Calculated properties

WC run on Sc3Ru2Co (P4/mmm) finished: average DOS within approximately ±0.4 eV of the Fermi level = 0.807 states/eV per atom
evGW@r²SCAN run on ZnInAsS (R3m) finished: theoretical band gap E_g = 1.01 eV
DFT-PBEsol run on Al8 Co1 Fe2 Mn1 (P4/mmm), 1 + 1 superlattice finished: formation energy = -0.36 eV atom⁻¹
DFT (r2SCAN) run on ZrScCu4Ag6 (Pmn21), 2 + 2 superlattice finished: formation energy = -0.04 eV atom⁻¹
DFT (r2SCAN) run on As1 Bi1 Lu4 Sb2 (R-3m), 2 + 2 superlattice finished: formation energy = -1.25 eV atom⁻¹
hybrid DFT (HSE06) run on ordered Cd0.5Hg0.5Te (P4/mmm), 3 + 3 superlattice finished: theoretical band gap E_g = 0.00 eV
PET-OMat-S (machine-learned potential) run on Co1 Ir1 Mo2 (P4/mmm) finished: formation energy = -0.13 eV atom⁻¹
DFT (r2SCAN) run on As2 Bi1 La2 Pd2 Rh2 Sb1 (P4mm), 1 + 1 superlattice finished: formation energy = -1.00 eV atom⁻¹